Computed values

1. CdZn3O4 [Pmn2_1, #31], substitutional Cu impurity at the Cd site, 1 in 4: PET-OMat-S (machine-learned potential) energy of substitution 1.73 eV